We ran ωB97X-D3(BJ) on gaseous Sn(acac)⁻ (triplet, anion of: (acetylacetonato)tin) (remark: a ground state's spin is unsure) and found that its Hirshfeld charge on the Sn atom is -0.05 e, its Hirshfeld charge on the acetylacetonato ligand is -0.95 e, its Hirshfeld spin population on the Sn atom is 0.92 and its Hirshfeld spin population on the acetylacetonato ligand is 1.08.
When La–Y co-doped polar o-phase Hf$_{0.5}$Zr$_{0.5}$O$_{2}$ (Pca2_1) with La on 3.12% and Y on 3.12% of cation sites, compensated by vacancies on 1.56% of O sites (stress-free, one Hf$_{15}$Zr$_{15}$LaYO$_{63}$ SQS, homogeneous ferroelectric reversal along the tetragonal-mediated path) is calculated with r2SCAN+rVV10 (remark: this method missed its lab check; real films switch at far lower fields), the intrinsic coercive field from the path's steepest slope (forward) is 10.7 MV/cm and the intrinsic coercive field from the path's steepest slope (backward) is 7.8 MV/cm.
We ran LDA on wurtzite AlN:Be (6.25% of cation sites) with compensating N vacancies (2.08% of N sites) (stress-free, Al$_{45}$Be$_{3}$N$_{47}$ SQS supercell, one configuration) (remark: the same calculation in r2SCAN+rVV10 missed its lab check) and found that its optical permittivity perpendicular to c is 4.51 and its optical permittivity along c is 4.76.
When the ligand-exchange pathway from RhCl(CO)$_{2}$ + SiH$_{2}$Cl$_{2}$ to RhH(CO)$_{2}$ + SiHCl$_{3}$ in the gas phase is calculated with PBE0-D3(BJ)//ωB97X-D3(BJ) (remark: not checked against measurements), the reaction enthalpy at 298 K is -8.2 kJ/mol.
When an O atom (bonded to 2 In and 1 Ga at 1.85 to 2.25 Å) in amorphous In-Ga-Zn oxide (In:Ga:Zn = 4:1:1) (defect-free, quenched sample 3) is calculated with r²SCAN (remark: such values missed their lab check; a learned potential made the glass), the quadrupole coupling C_Q of ¹⁷O is 5.62 MHz and the field-gradient asymmetry η is 0.42.
We ran r2SCAN+rVV10 on a free-standing (011) slab of polar orthorhombic (Pca21) HfO$_{2}$ with 8 cation layers (c as the polar axis, uptake of 2 H$_{2}$O per surface plus transfer of 1 H⁺ from the positive to the negative surface, cell area 37 Å²) (remark: not checked against measurements) and found that its spacing between cation layers 7 and 8 (counted from the polarization's positive face) is 1.697 Å.
We ran r²SCAN on Si substituting for Mo at the coincidence interface of tetragonal MoSi2(110) with Ti(0001) (interfacial area of 0.71 nm² per antisite, 4:9 surface-cell matching, rotated 0.1°, strains of 2.8% and 2.5% applied to Ti) (remark: not checked against measurements; an idealized interface, with no sites tried inside the Ti; a lower, rearranged form isn't counted; the conductor would break within itself first) and found that its free-surface segregation energy from a substitutional site in bulk MoSi2 (negative if bound) (antisite atom on the Ti fracture surface) is -4.69 eV.
When the reaction CH2C* + O* → CHC* + OH* on Ru(10-11) is calculated with RPBE//rev-vdW-DF2, the activation barrier from the separately adsorbed reactants is 1.39 eV.
We ran ωB97M-V/SMD//B3LYP-D4 with no outer waters on the uncharged aqueous species [Ta(C$_{6}$H$_{4}$O$_{2}$)$_{2}$(OH)(H$_{2}$O)$_{2}$] (pentagonal bipyramidal, singlet, ligand bound by 4 phenolic O; ligand, in any protonation state: catecholate) and found that its lowest Wiberg bond order from Ta to the ligand's phenolic O is 0.66, its highest Wiberg bond order from Ta to the ligand's phenolic O is 0.70, its Wiberg bond order from Ta to hydroxide is 0.95, its lowest Wiberg bond order from Ta to water is 0.32 and its highest Wiberg bond order from Ta to water is 0.36.
When the gas-phase ion-pair dissociation e⁻ + ZrHF$_{3}$ → ZrF$_{3}$⁺ + H⁻ + e⁻ is calculated with PBE0-D3(BJ)//ωB97X-D3(BJ) (remark: not checked against measurements), the thermochemical threshold energy at 0 K is 10.34 eV.
When antipolar orthorhombic (Pbca) ZrO$_{2}$ doped with 3.12 cat.% Ca, charge-compensated by oxygen vacancies on 1.56% of the O sites (stress-free, Zr$_{31}$CaO$_{63}$ SQS supercell, one configuration) is calculated with r2SCAN+rVV10 (remark: not checked against measurements), the shortest edge of the pseudocubic cell is 5.036 Å, the middle edge of the pseudocubic cell is 5.105 Å and the longest edge of the pseudocubic cell is 5.265 Å.
When substitutional Ga on the As site at a perfect screw dislocation in GaAs [F-43m, cubic] (Burgers vector 1/2⟨110⟩, line along ⟨110⟩, core structure: glide set, reconstructed with a double period, one defect per 16.0 Å of line) is calculated with r²SCAN, the distance from Ga to its nearest atom (at the core, charge 0) is 2.4 Å, the Löwdin charge of Ga (at the core, charge 0) is 0.04 e, the distance of its best site from the core's centre (charge 0) is 0.9 Å and the excess Voronoi volume of its best site in the clean core (charge 0) is 5.6 %.
When the bcc Mo Σ25(430)[001] symmetrical tilt grain boundary is calculated with PBEsol (remark: not checked against measurements), the work of separation is 5.04 J/m².
When the reaction O-H* + hexyne → O-(hexyne·H)* (hexyne = 3-hexyne) on Cu$_{2}$O(100) with a bridging OH density of 5.6 nm⁻², as a model of the native oxide on Cu (1.43 nm² periodic slab model) is calculated with HSE06-D3(BJ)//r2SCAN+rVV10 (remark: not checked against measurements), the reaction energy (from the separated reactants to the adsorbed products) is -1.50 eV.
We ran HSE06 on r2SCAN geometries on an O atom (bonded to 4 In; 3.59 Å from the defect) at an O vacancy (charge 0; the missing O was bonded to 1 In and 2 Zn; nearest metals Zn at 1.9 Å, In at 1.9 Å, Zn at 2.3 Å, Ga at 2.8 Å and Ga at 3.0 Å) in glassy InGaZnO$_{4}$ (remark: such values missed their lab check; a learned potential made the glass) and found that its quadrupole coupling C_Q of ¹⁷O is 3.53 MHz.
We ran r2SCAN + Landauer transport on the bcc Ta(110) / fcc Cu(111) junction (mean of 3 small samples, listed from the bottom up, matched at 10:14 surface cells, strained by up to 1.6%, each crystal's close-packed rows turned from the last one's by 9°, with about 25% of the atoms exchanged at random between the two interfacial planes) (remark: this method missed its lab check on sharp joins of pure metals; the mixing is imposed, and needn't be stable) and found that its specific resistance is 1.08 fΩ m².
We ran r²SCAN on InGaZnO4 (R3m) with Ta on 11.1% of the Ga sites (1.4×10²¹ cm⁻³) (crystal with Ga and Zn in separate layers, periodic array of neutral dopants, at the undoped r2SCAN lattice, no spin-orbit coupling) (remark: not checked against measurements) and found that its number of free electrons per dopant is 2.
When a supported Cu3 cluster on SiO$_{2}$(101) in the α-cristobalite phase (NH$_{2}$ density 4.9 nm⁻²) (lowest-energy 2D structure, lying flat) is calculated with r2SCAN+rVV10 (remark: may include a change of the surface itself; the surface is metastable, as it has a lower form; the flat form isn't level), the shortest Cu-Cu distance within the cluster is 2.28 Å, the shortest distance to a surface N atom is 2.01 Å, the net Bader charge on the cluster is -0.11 e, the net Hirshfeld spin moment on the cluster is 0.9 μB and the adhesion energy against the free cluster frozen in this shape (positive if bound) is 2.40 eV.
When S replacing As in zinc-blende AlAs (charge state +1, free-carrier scattering neglected, defect concentration 1 × 10²⁰ cm⁻³) is calculated with r2SCAN + T-matrix and Boltzmann transport (remark: this method missed its lab check on dopants that give free carriers; the defect's scattering is probably a little low), the mean phonon-defect scattering rate (0.5 THz) is 0.0054 ns⁻¹, the mean phonon-defect scattering rate (1 THz) is 0.091 ns⁻¹, the mean phonon-defect scattering rate (1.5 THz) is 0.51 ns⁻¹, the mean phonon-defect scattering rate (2 THz) is 2.1 ns⁻¹, the mean phonon-defect scattering rate (3 THz) is 22 ns⁻¹ and the mean phonon-defect scattering rate (4 THz) is 50 ns⁻¹.
We ran PBEsol on r2SCAN geometries on amorphous Ta$_{4}$N$_{5}$ with one Ta atom replaced by Au (unweighted average over sites) (remark: not checked against measurements; a learned potential made the glass; only 1 site gave a value; sites were chosen for an easy hop of the host's atom) and found that its barrier to hop into a neighbouring Ta vacancy is 0.91 eV.
When an O atom (neighbours Zn at 1.93 Å (which has 4 O), Zn at 2.06 Å (4 O), Zn at 2.07 Å (4 O), In at 2.18 Å (5 O); 2.58 Å from the defect) at an O vacancy (charge +2; the missing O was bonded to 2 In and 2 Zn; nearest metals In at 2.2 Å, Zn at 2.3 Å, Zn at 2.4 Å, In at 2.5 Å and In at 3.4 Å) in amorphous InGaZnO_x (In/Ga/Zn molar ratio 4/2/3) is calculated with r²SCAN (remark: such values missed their lab check; a learned potential made the glass), the quadrupole coupling C_Q of ¹⁷O is 3.03 MHz and the field-gradient asymmetry η is 0.40.
When the band of the bend of OH bonded to two Zr (the lower in wavenumber of 2 such; one mode per cell) at the reacting site before the step O-H* + MoO2Cl2 → O-MoO2Cl* + HCl on (-111) facet of monoclinic ZrO$_{2}$ hydroxylated to 4.5 bridging OH sites per nm² (slab model with a cell area of 1.3 nm²) is calculated with r2SCAN+rVV10 (remark: such values missed their lab check in r2SCAN+rVV10), the harmonic wavenumber is 710 cm-1 and the harmonic wavenumber with D in place of H is 520 cm-1.
When a parallel bilayer of SnSe2 on HfSe2 in AbC AbC stacking (sites lettered from the bottom, anions in capitals, strained to a common lattice) is calculated with optB86b-vdW (remark: not checked against measurements), the calculated band gap is 0.4 eV.
When the gas-phase dissociation TiCl4(CO) → TiCl4 + CO is calculated with B2GP-PLYP-D3(BJ)//ωB97X-D3(BJ) (remark: not checked against measurements), the bond dissociation energy at 0 K is 0.02 eV.